Simulation summary

tungsten disilicide [I4/mmm], C11b crystal, equal tensile stress in all directions by RPBE → hydrostatic tensile stress at a mean linear strain of 0.8% 4.78 GPa, hydrostatic tensile stress at a mean linear strain of 2% 11.0 GPa, hydrostatic tensile stress at a mean linear strain of 4% 19.1 GPa, hydrostatic tensile stress at a mean linear strain of 6% 24.8 GPa, hydrostatic tensile stress at a mean linear strain of 8% 28.7 GPa
nickel monoaluminide [Pm-3m], triaxial tension, σ1 = σ2 = σ3 by DFT-PBEsol → hydrostatic tensile stress at a mean linear strain of 0.8% 3.96 GPa, hydrostatic tensile stress at a mean linear strain of 2% 9.05 GPa, hydrostatic tensile stress at a mean linear strain of 4% 15.8 GPa, hydrostatic tensile stress at a mean linear strain of 6% 20.6 GPa, hydrostatic tensile stress at a mean linear strain of 8% 24.0 GPa
silicon carbide [P63mc], 4H, under hydrostatic tensile stress by DFT (r2SCAN) → hydrostatic tensile stress at a mean linear strain of 0.8% 5.17 GPa, hydrostatic tensile stress at a mean linear strain of 2% 12.0 GPa, hydrostatic tensile stress at a mean linear strain of 4% 21.2 GPa, hydrostatic tensile stress at a mean linear strain of 6% 28.1 GPa, hydrostatic tensile stress at a mean linear strain of 8% 33.1 GPa, hydrostatic tensile stress at a mean linear strain of 10% 36.5 GPa
indium(III) phosphide [F-43m], triaxial tension, σ1 = σ2 = σ3 by DFT (r2SCAN) → hydrostatic tensile stress at a mean linear strain of 0.8% 1.55 GPa, hydrostatic tensile stress at a mean linear strain of 2% 3.54 GPa, hydrostatic tensile stress at a mean linear strain of 4% 6.11 GPa, hydrostatic tensile stress at a mean linear strain of 6% 7.92 GPa, hydrostatic tensile stress at a mean linear strain of 8% 9.14 GPa, hydrostatic tensile stress at a mean linear strain of 10% 9.90 GPa